Computed values

Q: What does BEEF-vdW give for TiTaMo2 in F-43m?
A: The lowest zone-center optical phonon frequency (negative if imaginary) is 160.5 cm^-1.

Task: estimate the r2SCAN+D3(BJ) result for Bi$_{2}$STeCl$_{2}$ in P3m1 (+2% [0001] uniaxial strain).
Answer: lowest zone-center optical phonon frequency (negative if imaginary) 17.93 cm^-1

Task: estimate the r²SCAN result for scheelite-type zirconium germanate (+0.8% isotropic strain within the (100) plane).
Answer: lowest zone-center optical phonon frequency (negative if imaginary) 168.0 cm^-1

Task: estimate the r2SCAN+D3(BJ) result for TiSe$_{2}$Cl$_{2}$ in P$\bar{1}$.
Answer: lowest zone-center optical phonon frequency (negative if imaginary) 68.82 cm^-1

Q: What does GGA-PBEsol give for the tantalum tungsten molybdenum nitride TaWMoN$_{3}$ in R3?
A: The lowest zone-center optical phonon frequency (negative if imaginary) is 165.8 cm^-1, the phonon-limited in-plane resistivity ρ$_{ab}$ at 300 K is 27.48 μΩ·cm, the phonon-limited resistivity along the c axis at 300 K is 22.28 μΩ·cm, the total EPC strength λ is 0.977 and the electron mean free path at 300 K is 2.999 nm.

Task: estimate the GFN1-xTB (tight binding) result for the Ti-Rh compound TiRh$_{7}$ in Fm$\bar{3}$m (+3% isotropic strain within the (001) plane).
Answer: lowest zone-center optical phonon frequency (negative if imaginary) 81.84 cm^-1

Task: estimate the GGA-PBEsol result for the sodium cadmium chloride Na$_{3}$Cd$_{2}$Cl$_{7}$ in I4/mmm.
Answer: lowest zone-center optical phonon frequency (negative if imaginary) -92.85 cm^-1, average ε$_{∞}$ 3.055, isotropically averaged refractive index n(λ → ∞) 1.748 and optical anisotropy Δn (n$_{e}$ − n$_{o}$) -0.022

Q: What does GGA-PBEsol give for L10 VIr in P4/mmm (under biaxial strain of +1% in the (100) plane, other dimensions fixed)?
A: The lowest zone-center optical phonon frequency (negative if imaginary) is 169.9 cm^-1.